According to rev-vdW-DF2, the reaction Mo(PhEt)2* + O* → Mo(PhEt)* + cyclo[C(CH2CH3)CHCH(O)CHCHCH]* on Mo(111) (PhEt: ethylbenzene) (remark: this method missed its lab check; only an estimate, as no saddle converged; the top lies below the separated reactants or products) has a transition-state energy relative to the separately adsorbed reactants of -0.01 eV. At the RPBE//rev-vdW-DF2 level, the reaction RhCl(PF3)2* + Al* → Rh(PF3)2* + AlCl* on Rh(111) (remark: the top lies below the separated reactants or products) shows a transition-state energy relative to the separately adsorbed reactants of -0.14 eV. At the optB88-vdW//rev-vdW-DF2 level, the reaction CH2CO* + O* → CHCO* + OH* on Ru(10-15) (remark: the same calculation in rev-vdW-DF2 missed its lab check; a lower path, on which other bonds change too, may exist) shows a transition-state energy relative to the separately adsorbed reactants of 1.70 eV. At the RPBE//rev-vdW-DF2 level, the reaction TiF4* + Al* → TiF3* + AlF* on Al-terminated Al3Ti(110) (remark: the saddle is only one stage's, and another may be higher; DFT didn't follow the whole path) shows a transition-state energy relative to the separately adsorbed reactants of 0.87 eV. According to RPBE//rev-vdW-DF2, the reaction Ir(EtCp)(cod)* + O* → Ir(cod)* + cyclo[C(CH2CH3)(O)CHCHCHCH]* on Ir(111) precovered with 5.0 O per nm² (1.61 nm² cell, cod: 1,5-cyclooctadiene) (remark: only an estimate, as no saddle converged; DFT didn't follow the whole path) has a transition-state energy relative to the separately adsorbed reactants of 2.40 eV. According to r²SCAN+rVV10//rev-vdW-DF2, the reaction Cu(P(CH3)3)(Cp)* + O* → Cu(cyclo[CCHCHCHCH])(P(CH3)3)* + OH* on Cu(111) (remark: the same calculation in rev-vdW-DF2 missed its lab check; a lower minimum lies just before the saddle) has a transition-state energy relative to the separately adsorbed reactants of 0.18 eV. According to rev-vdW-DF2, the elementary step CCCH2CH(O)O* + O* → CCCHCH(O)O* + OH* on W(110) (remark: this method missed its lab check) has a transition-state energy relative to the separately adsorbed reactants of 2.11 eV. According to rev-vdW-DF2, the reaction NH3* + I* → NH2* + HI* on Al-terminated γ-TiAl(110) (remark: this method missed its lab check; a lower minimum lies just before the saddle; only an estimate, as no saddle converged) has a transition-state energy relative to the separately adsorbed reactants of 1.73 eV. According to rev-vdW-DF2, the reaction ScCl* + H* → Sc* + HCl* on Sc/Si-terminated ScSi(010) (axes c < a < b) (remark: this method missed its lab check; the program warned about an electronic state; freeing the products takes more than this barrier; probably too high; only an estimate, as no saddle converged; a reactant or product has no intact minimum) has a transition-state energy relative to the separately adsorbed reactants of 2.94 eV.